Na2CO3 [C2/m]; r2SCAN+rVV10; formation energy -1.91 eV/atom [lab value: formation enthalpy -1131 kJ/mol (298 K)]
O in Al42Ga4In2N48; HSE (32% exact exchange); ΔE vs. unstrained binaries 29 meV per cation
Rb2SnO2(11-1) surface [P21/c]; r2SCAN+rVV10; surface energy σ 0.34 J m⁻²
Cu on Al in CHA-type silica with 3 Ge; PBE-D4; binding energy Eb of adsorbed CO 141 kJ/mol; binding energy Eb of adsorbed N2 63.1 kJ/mol; binding energy Eb of adsorbed CO2 41.1 kJ/mol; largest free sphere diameter 3.0 Å
TiCoGe [Pnma]; DFT-r2SCAN; cell volume per atom 13.7 Å3/atom
Sr2Au3TaO6 [P6322]; DFT-HSE06; calculated Eg (direct) 3.20 eV
Si: silicon with 1 N and 2 S added, and 4 Si removed, in charge state +1, structure f0fcea; DFT-r2SCAN; E − E_start -0.68 eV
Mo2O5Cl2 [C2]; r2SCAN+D4; net magnetization 0.00 μB/atom
4H-silicon carbide, B_Si center; the study of a defect (r2SCAN, against HSE06's band edges); E_f(defect) at EF = (EV + EC)/2 for the most favorable chemical potentials 1.38 eV
⅔ H + ⅓ OH on diamond (111) at −1.5% strain; LDA; E_grafting 0.262 eV per site; ionization potential 4.00 eV
orthorhombic barium titanate(120) surface; r2SCAN+rVV10; surface energy σ 1.66 J m⁻²
RbScO2 [P63/mmc]; DFT-r2SCAN; net magnetization 0.00 μB/atom